First-principles data

| Compound | System | Method | Remark | Result |
|---|---|---|---|---|
| bare Cu(100) | tricarbonyl(trimethylenemethane)ruthenium adsorbed on a full inhibitor layer of aniline (bound by aniline → C6H6N* + ½ H2; 3.9 per nm²), less one molecule per cell,, 1.01 nm² cell, gas at 10 Pa | transition-state theory on optB88-vdW//r2SCAN+rVV10 | not checked against measurements; with estimated vibrations | log10 of the equilibrium fractional coverage by the intact molecule, ignoring reactions (250 °C) -6.5 |
| TiN(111) + 1 ML O (next-layer N sites) + 1/3 ML H (on O) | Mo(C6H6)2 adsorbed, in-plane cell area 0.93 nm², pressure of the gas 10 Pa | transition-state theory on optB88-vdW//r2SCAN+rVV10 | not checked against measurements; a structure isn't fully relaxed | log10 of the equilibrium fractional coverage by the intact molecule, ignoring reactions (250 °C) -3.0 |
| O-precovered Ru(0001) (θ = 0.25 ML, hcp hollows, 2×2 structure) | reaction Ru(tmm)(CO)3 → Ru(tmm)(CO)2* + CO* (Ru(tmm)(CO)3 = tricarbonyl(trimethylenemethane)ruthenium) at a full inhibitor layer of (dimethylamino)trimethylsilane (bound by SiMe3(NMe2) → SiC3H9* + C2H6N*; 1.1 per nm²), slab cell with a surface area of 1.76 nm² | rev-vdW-DF2//r2SCAN+rVV10 | not checked against measurements; the inhibitors move aside, over an unknown barrier | reaction energy (from the separated reactants to the adsorbed products) -1.56 eV |
| Cu2O(100) terminated by 5.6 bridging OH per nm² (native Cu oxide model) with the chemisorbed product of MoO2Br2 at O-H*, namely O-MoO2Br*, after HBr is eliminated | reaction MoO2Br* + H2 → MoHO2* + HBr, slab cell with a surface area of 1.43 nm² | HSE06-D3(BJ)//r2SCAN+rVV10 | not checked against measurements | activation barrier (from the adsorbed state) 1.49 eV; transition-state energy (relative to the separated reactants) 1.43 eV; reaction energy (from the separated reactants to the adsorbed products) 1.03 eV; reaction energy (from the separated reactants to the separated products) 1.40 eV; desorption energy of the gaseous product 0.38 eV |
| clean (110) facet of W | bis(acetylacetonato)dioxomolybdenum adsorbed on a full inhibitor layer of butanethiol (bound by BuSH → C4H9S* + ½ H2; 6.1 per nm²), in-plane cell area 1.48 nm², pressure of the gas 10 Pa | transition-state theory on rev-vdW-DF2//r2SCAN+rVV10 | not checked against measurements; with estimated vibrations | log10 of the equilibrium fractional coverage by the intact molecule, ignoring reactions (250 °C) -9.7 |
| NH2/H-terminated Si(100)-(2×1) (one of each per dimer, all NH2 on the same side of the dimer row) | reaction N-H* + HfCl4 → N-HfCl3* + HCl at a full inhibitor layer of butanethiol (bound by BuSH + NH2* → C4H9S* + NH3; 3.4 per nm²), less one molecule per cell,, slab cell with a surface area of 1.18 nm² | r2SCAN+rVV10 | not checked against measurements; from a constrained structure, not a true saddle | transition-state energy (relative to the separated reactants) 0.13 eV; activation barrier (from the adsorbed state) 1.60 eV; shift of the transition-state energy by the inhibitor (inhibited less uninhibited surface, each at its best site) 0.48 eV |
| amorphous HfO2 with 6.7 OH per nm² | reaction O-H* + Hf(NMe2)4 → O-Hf(NMe2)3* + HNMe2 (Hf(NMe2)4 = tetrakis(dimethylamido)hafnium) at a full inhibitor layer of 1-hexyne (bound by BuCCH + OH* → C6H9* + H2O; 5.0 per nm²), less one molecule per cell,, 1.19 nm² cell | optB88-vdW//r2SCAN+rVV10 | not checked against measurements; a surface atom is drawn up, over an unknown barrier; one patch of a glass that a learned potential made | reaction energy (from the separated reactants to the adsorbed products) -0.46 eV |
| a-SiO2 with an OH site density of 4.1 sites/nm² | H2 adsorbed on a full inhibitor layer of butyltrihydroxysilane (bound by Si(nBu)(OH)3 + H* → SiC4H11O2* + H2O; 2.8 per nm²), in-plane cell area 1.45 nm², pressure of the gas 10 Pa | transition-state theory on ωB97M-V//r2SCAN+rVV10 | r2SCAN+rVV10 missed its lab check on layers' densities and losses; one patch of a glass that a learned potential made; the slab has a lower form | log10 of the equilibrium fractional coverage by the intact molecule, ignoring reactions (250 °C) -7.3 |
| bare Mo(110) | reaction C5H4N* + H2 → pyridine + H* at a full inhibitor layer of pyridine (bound by pyridine → C5H4N* + ½ H2; 4.6 per nm²), 1.54 nm² cell | RPBE//r2SCAN+rVV10 | r2SCAN+rVV10 missed its lab check on layers' densities and losses | reaction energy (from the separated reactants to the adsorbed products) -0.22 eV; reaction energy (from the separated reactants to the separated products) -0.99 eV; desorption energy of the gaseous product -0.77 eV |
| (0001) surface of β-Si3N4 bearing 6.0 chlorine atoms and 6.0 NH groups per square nanometer | tetrakis(ethylmethylamido)hafnium adsorbed, slab cell with a surface area of 1.50 nm² | transition-state theory on r2SCAN+rVV10 | not checked against measurements | log10 of the rate constant of molecular desorption in s⁻¹ (150 °C) 12.0 |